[HSE06] (001)-oriented monoclinic HfO2 on amorphous SiO2, Si atom (bonded to 4 O at 1.62 to 1.65 Å; 4.6 Å from the defect's centre; 0.6 Å into the amorphous SiO2 from the interface) at interstitial H (charge +1; 1.5 Å into the amorphous SiO2 from the interface) in a stack (remark: one small model of the interface): intrinsic-atomic-orbital (IAO) charge of Si (ground state) = 1.75 e
[r²SCAN] tetragonal (P42/nmc) HfO2 with Si on 3.12% of the cation sites and uncompensated vacancies on 1.56% of the O sites, stress-free, one quasi-random Hf31SiO63 cell (remark: the same calculation in r2SCAN+rVV10 missed its lab check; the tetragonal cell has distorted in this method): energy relative to the polar Pca21 phase = 34.6 meV per formula unit
[LAK] Cu3Au-type InMg3, r2SCAN structure: product ρλ of resistivity and mean free path (constant mean free path) = 9.58 ×10⁻¹⁶ Ω m²
[ωB97X-D3(BJ)] gaseous MoCp(allyl)(CO), name: (allyl)(carbonyl)(cyclopentadienyl)molybdenum (remark: a ground state's spin is unsure): Hirshfeld charge on the Mo atom = 0.43 e, Hirshfeld charge on the cyclopentadienyl ligand = -0.06 e, Hirshfeld charge on the allyl ligand = -0.24 e, Hirshfeld charge on the carbonyl ligand = -0.14 e
[r²SCAN+rVV10//rev-vdW-DF2] reaction Rh(EtCp)(cod)* + O* → Rh(cod)* + cyclo[C(CH2CH3)(O)CHCHCHCH]* on Rh(211), cod: 1,5-cyclooctadiene (remark: this method puts whole depositions too far uphill; the slab's lower magnetic state isn't used): reaction energy (each species adsorbed separately) = -0.73 eV
[r²SCAN] interstitial hydrogen in amorphous indium gallium zinc oxide (In:Ga:Zn = 3:1:1), charge -1, with H bonded to In at 1.81 Å, In at 1.86 Å, and 2.15 Å from the nearest O (remark: a learned potential made the glass; this method's wavenumbers just missed their lab check): highest harmonic wavenumber of H = 1567 cm-1, Bader charge of H = -0.38 e
[HSE06-D3(BJ)] OH-terminated amorphous SiO2 (4.1 OH nm⁻²), band of the O-H stretch of hydrogen-bonded OH bonded to Si (the higher in wavenumber of 2 such; 2 modes per cell), 1.5 nm² cell (remark: such values missed their lab check in r2SCAN+rVV10; one small patch, and a learned potential made the glass): harmonic wavenumber (intensity-weighted mean) = 3670 cm-1
[ωB97M-V//ωB97X-D3(BJ)] homogeneous gas reaction IrCl3 + CH3 → IrCl2 + CH3Cl (abstraction route) (remark: this method missed its lab check on transition metals' reaction enthalpies; strong spin-orbit coupling is left out): reaction enthalpy at 298 K = -132.1 kJ/mol, Gibbs energy of reaction at 100 °C and 1 bar = -125.4 kJ/mol, Gibbs energy of reaction at 200 °C and 1 bar = -123.0 kJ/mol, Gibbs energy of reaction at 300 °C and 1 bar = -120.3 kJ/mol, Gibbs energy of reaction at 400 °C and 1 bar = -117.5 kJ/mol
[r²SCAN+rVV10] one Ir atom on free-standing pristine monolayer 1H-WSe2, at 4% biaxial tension, at the transition state for passing through: distance from the sheet's mid-plane = 2.55 Å, Bader charge of Ir = -0.13 e, Hirshfeld moment of Ir = 0.65 μB, net spin moment = 1 μB, shortest Ir-Se distance = 2.34 Å, shortest Ir-W distance = 2.58 Å
[B3LYP-D4/C-PCM] Si–O bond cleavage by aqueous HF2⁻ in the low-k organosilicate cluster model Si(CH3)2(OH)-OH, 3 further explicit waters, etchant at 1 mol/L, associative path (remark: this method missed its lab check): Gibbs energy rise at 25 °C (between the two points that set ωB97M-V's barrier) = 72.4 kJ/mol
[HSE06] polar orthorhombic (Pca21) Hf0.5Zr0.5O2 with Al on 12.5% of the cation sites and F on 6.25% of the anion sites, stress-free, one quasi-random Hf14Zr14Al4O60F4 cell (remark: not checked against measurements; a more distorted form of the stress-free polar phase is lower; uncertain, as one strain is very soft): Hill bulk modulus = 154 GPa, Hill shear modulus = 74 GPa
[r²SCAN] bixbyite In2O3 in Ia-3, Ge on In's site, charge +1, on the In site with 6 O at 2.18 Å, atom: In with 6 O at 2.11 to 2.29 Å, 3.3 Å from the defect: Bader charge of In (ground state) = 1.93 e, change in the Bader charge of In (from the perfect crystal) = -0.01 e
[transition-state theory on optB88-vdW//r²SCAN+rVV10] amorphous MoO3 with 4.1 OH per nm² (a model of molybdenum's native oxide), MoO2Cl2 adsorbed on a full inhibitor layer of butanethiol (bound by BuSH + OH* → C4H9S* + H2O; 4.1 per nm²), 1.46 nm² cell (remark: not checked against measurements; one patch of a glass that a learned potential made; with estimated vibrations): Arrhenius activation energy of molecular desorption (400 °C) = 0.62 eV, log10 of the rate constant of molecular desorption in s⁻¹ (250 °C) = 10.4, log10 of the rate constant of molecular desorption in s⁻¹ (400 °C) = 11.8, log10 of the rate constant of molecular desorption in s⁻¹ (550 °C) = 12.6
[optB88-vdW//r²SCAN+rVV10] Si(110), with one H on each top Si atom, reaction Si-H* + PCl3 → Si-Cl* + PHCl2, 1.25 nm² cell (remark: r2SCAN+rVV10 missed its lab check on barriers): activation barrier (from the adsorbed state) = 1.84 eV, transition-state energy (relative to the separated reactants) = 1.44 eV
[HSE06] O vacancy–H complex near the amorphous Al2O3/bixbyite In2O3(001) interface, 5.2 Å into the amorphous Al2O3 from interface 1 (remark: one site in one model; a nearby site is lower; a lower state of another sort isn't counted; a lower structure may be missing; the passivant doesn't stay bonded at the defect; includes a wider rearrangement of the stack; not checked against measurements): passivation reaction energy (negative if exothermic) exchanging atoms with H2 molecules (Fermi level at mid-gap of bixbyite In2O3) = -4.88 eV
[ωB97M-V//ωB97X-D3(BJ)] unimolecular decomposition CH2F⁻ → F + CH2⁻ in vacuum (remark: not checked against measurements): dissociation energy at 0 K = 4.73 eV
[r²SCAN+rVV10] freestanding corundum-type Al2O3 (α phase, R-3c) nanosheet with (11-20) faces and a thickness of 6 cation layers, indexed on a 4.8 × 4.8 × 13.0 Å cell, in-plane lattice relaxed, with areas as cut, bare (remark: not checked against measurements): surface energy (mean of both faces) = 2.51 J/m2, energy relative to the bulk α (corundum, R-3c) phase = 463.8 meV per cation, magnitude of the difference between its faces' vacuum levels = 0.00 eV
[transition-state theory on rev-vdW-DF2//r²SCAN+rVV10] Ru (0001), bare, reaction Ru(EtCp)2 → Ru(EtCp)* + EtCp* (Ru(EtCp)2 = bis(ethylcyclopentadienyl)ruthenium), 1.01 nm² cell, gas at 10 Pa (remark: this method missed its lab check on sticking probabilities; a higher saddle may lie on the way; a structure isn't fully relaxed; crowded by its periodic images; the adsorbed molecule has a nearly broken bond; with estimated vibrations): log10 of the rate constant of the reaction from the adsorbed state in s⁻¹ (250 °C) = -1.1
[r²SCAN+rVV10] atomic O adsorbed on GaAs(110), with one OH on each top Ga and one H on each top As, coverage 0.74 per nm² (remark: the surface is metastable, as it has a lower form; at best metastable, as a reacted form is lower in r2SCAN+rVV10; a bond of the surface opens): shortest bond from adsorbate O to surface Ga = 1.83 Å, shortest bond from adsorbate O to surface As = 1.75 Å
[r²SCAN + T-matrix and Boltzmann transport] 4H-carborundum, substitutional Sn impurity at the Si site, 4H polytype, hexagonal (h) Si site, neutral, 1e20 defects/cm³, 300 K, relaxation-time approximation (remark: this method missed its lab check): phonon frequency (below which 50% of the heat is carried) = 2.6 THz, phonon mean free path (below which 50% of the heat is carried) = 950 nm
[r²SCAN+rVV10] H/diamond(111) (one H on each outermost C), band of the C-H stretch of CH bonded to three C (one mode per cell) at the reacting site before the step C-H* + HfCl4 → C-HfCl3* + HCl, 0.9 nm² cell: mean length of the stretching bonds = 1.106 Å, Cartesian force constant between the bond's two atoms (along the bond) = 26.5 eV/Å²
[B2GP-PLYP-D3(BJ)//ωB97X-D3(BJ)] gaseous SnF(NH2)2, name: diamidofluorotin (remark: not checked against measurements): vertical ionization energy = 8.31 eV, adiabatic ionization energy = 7.57 eV, vertical electron affinity = 1.89 eV, adiabatic electron affinity = 2.58 eV, anion vertical detachment energy = 3.22 eV
[ωB97X-D3(BJ)] gaseous ZrCpCl2⁻, triplet, anion of: dichloro(cyclopentadienyl)zirconium (remark: a ground state's spin is unsure): zero-point energy = 2.313 eV
[optB88-vdW//rev-vdW-DF2] fragmentation of adsorbed SiCl2N(CH3)2 into N(CH3)2 and SiCl2 adspecies on Si-terminated NbSi2(10-12) (remark: the same calculation in rev-vdW-DF2 missed its lab check): activation barrier from the adsorbed reactant = 0.57 eV
[r²SCAN] Zr at a Σ = 13 (320)[001] symmetric tilt GB in face-centred cubic Cu, one solute atom per 0.69 nm² (remark: not checked against measurements): free-surface segregation energy from a substitutional site in bulk Cu (negative if bound) (solute at its most stable site on either fracture surface) = -0.47 eV
[RPBE] O-doped Σ11 (113)[1-10] symmetric tilt grain boundary in bcc Mo, one solute atom per 0.99 nm² (remark: the same calculation in r2SCAN missed its lab check): segregation energy from an interstitial site in bulk Mo (negative if bound) (most stable site) = -2.26 eV
[scalar-relativistic Hartree-Fock] isolated neutral Li–Cs diatomic system, lowest electronic state found, spin-unrestricted (remark: unlike r2SCAN's): net number of unpaired spins (2.2 Å apart) = 2, net number of unpaired spins (2.4 Å apart) = 2
[B2GP-PLYP-D3(BJ)//ωB97X-D3(BJ)] gas-phase dissociative electron attachment e⁻ + OsCp2 → OsCp + Cp⁻ (remark: not checked against measurements; a structure keeps a stray imaginary mode): thermochemical threshold energy at 0 K = 5.10 eV
[HSE06 on r²SCAN geometries] amorphous Ga-Zn oxide (Ga:Zn = 1:5), O atom (bonded to 2 Ga and 2 Zn; 3.23 Å from the defect) at an O vacancy holding one H (charge -1; as H on metal; the missing O was bonded to 4 Zn; nearest metals Zn at 1.4 Å, Zn at 1.6 Å, Zn at 1.8 Å, Zn at 2.2 Å and Zn at 3.6 Å) (remark: such values missed their lab check; a learned potential made the glass; metals trap two of the electrons, and in HSE06 such forms are almost never as stable as charge +1): quadrupole coupling C_Q of ¹⁷O = 2.39 MHz
[rev-vdW-DF2] BuPO3H2 adsorbed on bare TiN(100), coverage 0.56 per nm², intact (remark: the same calculation in r2SCAN+rVV10 missed its lab check; at best metastable, as a reacted form is lower in r2SCAN+rVV10): adsorption energy (negative if bound) = -1.49 eV
[harmonic transition-state theory on RPBE//rev-vdW-DF2] dissociation of adsorbed CH3I into adsorbed CH3 and I on Co(0001): log10 of the forward rate constant in s⁻¹ (200 °C) = 10.7, log10 of the forward rate constant in s⁻¹ (300 °C) = 11.3, log10 of the forward rate constant in s⁻¹ (400 °C) = 11.7, log10 of the backward rate constant in s⁻¹ (300 °C, per site at unit coverages) = 0.5, log10 of the reaction probability per collision from the gas (300 °C) = -2.6
[PBEsol] β-Si3N4(0001) with 6.0 NH2 and 6.0 NH per nm², band of the N-H stretch of weakly hydrogen-bonded NH bonded to Hf and Si (one mode per cell) at the reacting site after the step N-H* + Hf(NMe2)4 → N-Hf(NMe2)3* + HNMe2, 1.5 nm² cell (remark: the product may have lower forms): mean length of the stretching bonds = 1.025 Å